Simulation summary

When hexagonal Zr₁₂C₆AsP₂Se₃ [P-62m] is calculated with BEEF-vdW (remark: doubtful: it includes the strain energy of another functional's geometry), the E_mix (ref. Zr₄C₂PSe and Zr₄C₂AsSe, both P-6m2) is 2.805 meV atom⁻¹.